DFT results

With r²SCAN+rVV10, we obtain for the etch step (*Si)2(*SiCl)Si• + F2(g) → (*Si)2(*SiCl)SiF + F(g) (the dangling bond taking F from F2) on Si(100)-(2×1) surface with every surface dimer terminated by one Cl per atom (1.18 nm² cell) (remark: this method missed its lab check on barriers; no saddle was found; semilocal DFT tends to lower or remove radicals' barriers) an activation barrier (from the start of the path) of 0.00 eV.